Computed values

HSE gives a random substitutional alloy of Mg0.25Ni1.75GeO4 [Fd-3m, No. 227] a calculated Eg of 3.98 eV.

r2SCAN+rVV10 gives PtSiBi [R-3m, No. 166] a calculated Eg of 0.00 eV.

r2SCAN+rVV10 gives MgV8O20 [Pm, No. 6] a calculated Eg of 0.00 eV.

r²SCAN predicts that V5Al2C3 [R-3m, No. 166] has a calculated Eg of 0.00 eV.

HSE predicts that a random substitutional alloy of Bi2O2Te0.125Se0.875 [I4/mmm, No. 139] has a calculated Eg of 0.95 eV.

HSE gives a random substitutional alloy of As0.125Al1.875O3 [R-3c, No. 167] (remark: The semilocal gap was 0.10 eV narrower at other k-points than at the end members' valleys, so the gap is too wide by about that) a calculated Eg of 5.06 eV.

r2SCAN+rVV10 gives Ca2BrCl3 [R-3m, No. 166] a calculated Eg of 5.29 eV.

r²SCAN predicts that Hf4TaC5 [R-3m, No. 166] has a calculated Eg of 0.00 eV.

r2SCAN+rVV10 gives Cd8Te7Se [F-43m, No. 216] a calculated Eg of 0.98 eV.

HSE gives a random substitutional alloy of YFe0.25V0.75O3 [Pnma, No. 62] a calculated Eg of 2.14 eV.

r²SCAN gives Gd2GeO5 [P2_1/c, No. 14] a calculated Eg of 4.52 eV.

HSE predicts that a random substitutional alloy of MgCr1.5Ti0.5O4 [C2/m, No. 12] has a calculated Eg of 2.41 eV.